Calculated properties

Q: What does DFT-HSE06 give for Cs3Ag3Ta2S8 in C2?
A: The theoretical least direct gap is 3.31 eV, the theoretical band gap with spin-orbit coupling is 3.10 eV and the theoretical least direct gap with spin-orbit coupling is 3.28 eV.

Q: What does DFT-r2SCAN give for La2NiPt3Si4 in P-4m2?
A: The electrons per atom (filled shells, La 5d) is 2.3, the band centre from the Fermi level (filled shells, La 5d) is -2.94 eV, the electrons per atom (filled shells, La 4f) is 0.2, the band centre from the Fermi level (filled shells, La 4f) is -2.27 eV, the electrons per atom (filled shells, Ni 3d) is 8.9 and the band centre from the Fermi level (filled shells, Ni 3d) is -1.89 eV.

Q: What does DFT-r2SCAN give for Sc2Pd4Zn3 in C2/m?
A: The states at the Fermi level is 0.35 per eV per atom.

Task: estimate the DFT-HSE06 result for Ga$_{2}$VBr$_{2}$Cl$_{6}$ in P$\bar{3}$, No. 147.
Answer: theoretical least direct gap 4.13 eV

Q: What does r2SCAN+rVV10 give for Te$_{4}$O$_{9}$ in R$\bar{3}$, No. 148?
A: The electrons per atom (filled shells, Te 5s) is 1.2, the band centre from the valence band top (filled shells, Te 5s) is -8.11 eV, the electrons per atom (filled shells, Te 5p) is 1.7, the band centre from the valence band top (filled shells, Te 5p) is -4.54 eV, the electrons per atom (filled shells, O 2p) is 5.0 and the band centre from the valence band top (filled shells, O 2p) is -2.64 eV.

Q: What does DFT-r2SCAN give for the Mössbauer hyperfine parameters of 121Sb in LiSb$_{3}$O$_{4}$Br$_{2}$ in Amm2, No. 38?
A: The mean isomer shift against InSb is -6.99 mm/s.

Q: What does r2SCAN+rVV10 give for Na2CdIrCl8 in P2/m?
A: The volume is 24 Å³/atom.

Q: What does DFT-HSE06 give for TlHBr$_{2}$ in I4/mcm, No. 140?
A: The theoretical band gap is 2.8 eV.

Task: estimate the DFT-r2SCAN result for Ba2RhPt3Sb4 in P-4m2.
Answer: interband ε2 (3 eV) 8.0 and interband ε2 (5 eV) 8.3

Q: What does r2SCAN shifted to the HSE06 gap give for Cu$_{2}$Mg$_{7}$O$_{9}$ in P$\bar{1}$, No. 2?
A: The refractive index at 589 nm (at 38° from a) is 1.74, the refractive index at 589 nm (at 52° from a) is 1.86 and the refractive index at 589 nm (at 37° from c) is 2.00.

Q: What does r2SCAN+rVV10 give for Cs$_{5}$Br$_{4}$Cl in I4/mmm, No. 139?
A: The volume is 46 Å³/atom.

Task: estimate the r2SCAN+rVV10 result for Eu$_{8}$(CN)(CN$_{2}$)$_{3}$I$_{9}$ in P3m1, No. 156.
Answer: mean Bader basin volume (Eu) 20.9 Å³, mean Bader basin volume (C) 8.2 Å³, mean Bader basin volume (N) 16.1 Å³ and mean Bader basin volume (I) 46.8 Å³